Calculated properties

formula, functional, remark, nearest-neighbor Mo distance at the lowest-energy site [angstrom], "adsorption height at the most stable site, measured from the clean surface's topmost atom [angstrom]", Bader charge at the preferred adsorption site [e], "abs(m_s) of the adatom from Hirshfeld partitioning, lowest-energy adsorption site [Bohr magnetons]"
single Co adatom on Mo(110) with 0.25 ML Al substituted into the top layer, r²SCAN+rVV10, functionals disagree on its spin; the added element's arrangement is assumed, 2.40, 1.57, -0.32, 2.03